First-principles data

compound & symmetry & theory & Young's modulus calculated with HSE06 [GPa] & shear modulus calculated with the HSE06 hybrid functional [GPa] & elastic bulk modulus [GPa] \\
\hline
Al$_{5}$GeV$_{3}$SiO$_{16}$ & P1, no. 1 & HSE06 & 332 & 131 & 234 \\
BeNiO$_{2}$ & P2/m, no. 10 & HSE06 & 228 & 89 & 167 \\